TASK run on NaSbSeS (P2/m) (remark: doubtful) finished: reciprocal of the direction-averaged inverse hole effective mass = 0.955 m_e
HLE16 run on Sn3SiGe2N8 (Cm) finished: reciprocal of the direction-averaged inverse hole effective mass = 0.924 m_e
r2SCAN run on LiZrRhSn (F-43m) (remark: doubtful) finished: reciprocal of the direction-averaged inverse hole effective mass = 0.902 m_e
rVV10 run on ScSe2 (P-1), atomically thin sheet, 3 layers finished: reciprocal of the direction-averaged inverse hole effective mass = 1.068 m_e
AM05 run on BaSrSn4O6 (Amm2) finished: reciprocal of the direction-averaged inverse hole effective mass = 0.269 m_e
MS0 run on ThNAt (P4/nmm), atomically thin sheet, 2 layers finished: reciprocal of the direction-averaged inverse hole effective mass = 0.369 m_e
PBEsol run on RaBiO2I (Cmcm) finished: reciprocal of the direction-averaged inverse hole effective mass = 2.919 m_e, VRH shear modulus G = 16.44 GPa, modulus of elasticity (Hill average) = 42.64 GPa, Poisson's ratio (Voigt–Reuss–Hill average) = 0.297, aggregate compressional wave velocity V_P = 2.731 km s⁻¹
r2SCAN+D3(BJ) run on HgPF6Br (P1) (remark: doubtful) finished: reciprocal of the direction-averaged inverse hole effective mass = 5.714 m_e
r2SCAN+D3(BJ) run on AgP2BiSe6 (R-3) finished: reciprocal of the direction-averaged inverse hole effective mass = 1.390 m_e
TASK run on Mg2Ga2S5 (P-3m1), sheet, 2 layers finished: reciprocal of the direction-averaged inverse hole effective mass = 0.663 m_e
BEEF-vdW run on HfSn2S4Se2 (C2/m), atomically thin sheet, 1 layer finished: reciprocal of the direction-averaged inverse hole effective mass = 0.248 m_e
r2SCAN run on CsRb3Ge2Cl6Br2 (Amm2) (remark: doubtful) finished: reciprocal of the direction-averaged inverse hole effective mass = 0.218 m_e
rVV10 run on Pb2GeBr6 (P-31m) finished: reciprocal of the direction-averaged inverse hole effective mass = 0.817 m_e, VRH shear modulus G = 7.93 GPa, modulus of elasticity (Hill average) = 20.87 GPa, elastic modulus C11 = 36.43 GPa, elastic modulus C12 = 13.54 GPa
WC run on LaAuAsH (P3m1) (remark: doubtful: the gap is so narrow that the bands may be inverted) finished: reciprocal of the direction-averaged inverse hole effective mass = 0.132 m_e
LDA run on HgAl2Te2Se2 (P1) (remark: doubtful) finished: reciprocal of the direction-averaged inverse hole effective mass = 0.790 m_e
SG4 run on Bi2Sb4O8BrCl (I4/mmm) finished: reciprocal of the direction-averaged inverse hole effective mass = 0.692 m_e